Simulation summary

Crystal  Space group  Case  Functional  Result  observed
ordered Ge0.5Sn0.5O  P21/m  pressurized to 9 GPa  PBE+D3(BJ)  density 6.760 g cm⁻³; avg. NN distance rNN 2.020 Å; average distance from the Ge site to its 4 nearest neighbors 2.035 Å  -
hcp Pd  -  -  PBE  density 11.46 g cm⁻³; avg. NN distance rNN 2.769 Å; length of lattice vector a 2.769 Å; lattice parameter c 4.644 Å; average distance from the Pd site to its 12 nearest neighbors 2.794 Å  Pd (Fm-3m): density = 12 g/cm³ (at STP)
Hf4TaC5  I4/mmm  -  PBEsol  density 13.30 g cm⁻³; avg. NN distance rNN 2.259 Å; length of lattice vector a 3.233 Å; lattice parameter c 22.82 Å; average distance from the Ta site to its 6 nearest neighbors 2.263 Å  -
rock-salt RbF  Fm-3m  -  PBE  density 3.671 g cm⁻³; avg. NN distance rNN 2.869 Å; length of lattice vector a 5.739 Å; average distance from the Rb site to its 6 nearest neighbors 2.869 Å  density = 3.843 g/cm³ (rock salt, 300 K, X-ray density), a = 5.63 Å (NaCl structure, x-ray diffraction)